{"compound": "amorphous Si53Mg33Y14 oxynitride with 36% N", "method": "hybrid DFT (HSE06)", "remark": "a learned potential made the glass", "calculated electronic band gap taking tail states into account [eV]": 4.32}
{"compound": "Si–Y–Mg–Ta–O–N glass (15.2 at.% Si, 11.7 at.% Y, 7.4 at.% Mg, 4.7 at.% Ta, 48.8 at.% O and 12.2 at.% N)", "method": "hybrid DFT (HSE06)", "remark": "a learned potential made the glass", "calculated electronic band gap taking tail states into account [eV]": 4.17}
{"compound": "amorphous Sr53Si35Sc12 oxide", "method": "hybrid DFT (HSE06)", "remark": "a learned potential made the glass", "calculated electronic band gap taking tail states into account [eV]": 5.03}
{"compound": "Si–Al–La–O–N glass (27.3 at.% Si, 9.3 at.% Al, 2.3 at.% La, 39.1 at.% O and 22 at.% N)", "method": "hybrid DFT (HSE06)", "remark": "a learned potential made the glass", "calculated electronic band gap taking tail states into account [eV]": 4.55}
{"compound": "amorphous Si55Ta45 oxide", "method": "hybrid DFT (HSE06)", "remark": "a learned potential made the glass", "calculated electronic band gap taking tail states into account [eV]": 5.14}
{"compound": "amorphous Si48Sc30Mg22 oxide", "method": "hybrid DFT (HSE06)", "remark": "a learned potential made the glass", "calculated electronic band gap taking tail states into account [eV]": 5.46}
{"compound": "Mg–Al–Ta–Si–O glass (20.6 at.% Mg, 11.5 at.% Al, 5.4 at.% Ta, 3.7 at.% Si and 58.8 at.% O)", "method": "DFT (r2SCAN)", "remark": "a learned potential made the glass", "calculated electronic band gap taking tail states into account [eV]": 4.05}
{"compound": "amorphous Al66Si34 oxide", "method": "hybrid DFT (HSE06)", "remark": "a learned potential made the glass", "calculated electronic band gap taking tail states into account [eV]": 5.55}
{"compound": "Mg–Si–Al–Ta–O glass (20 at.% Mg, 9.6 at.% Si, 5.2 at.% Al, 5.2 at.% Ta and 60 at.% O)", "method": "hybrid DFT (HSE06)", "remark": "a learned potential made the glass", "calculated electronic band gap taking tail states into account [eV]": 5.19}
{"compound": "Si–Al–Y–O–N glass (19.1 at.% Si, 11.6 at.% Al, 6.7 at.% Y, 56.3 at.% O and 6.3 at.% N)", "method": "hybrid DFT (HSE06)", "remark": "a learned potential made the glass", "calculated electronic band gap taking tail states into account [eV]": 4.89}